{"compound": "O vacancy with added H and F near the interface of Si4O5N2 on Si(001)", "system": "a-Si4O5N2 side of interface 1, d = 0.3 Å", "method": "TASK", "remark": "one site in one model; shallow levels aren't counted; its depth differs with its charge", "q for all EF within the Si band gap [e]": 0.00}
{"compound": "interstitial K near the interface of HfO2/SiO2 on Si(001) (model 2)", "system": "3.2 Å into the amorphous SiO2 from interface 4, the lower (001) face of Si against SiO2, bonded to 5 O at charge +1", "method": "HISS", "remark": "one site in one model; shallow levels aren't counted", "q for all EF within the Si band gap [e]": 1}
{"compound": "SiO2 layer on Si(001) (model no. 3)", "system": "Si dangling bond (backed by three Si, a centre of the Pb family) with Sb in place of the Si near the interface, 0.9 Å on the silicon side of interface no. 1", "method": "HSE", "remark": "one site in one model; shallow levels aren't counted", "q for all EF within the Si band gap [e]": 0.00}
{"compound": "near-interface Si vacancy bearing 4 H atoms in the Si3N4/Si(001) stack", "system": "3.8 Å on the silicon side of interface no. 1", "method": "r²SCAN", "remark": "one site in one model; shallow levels aren't counted", "q for all EF within the Si band gap [e]": 0.00}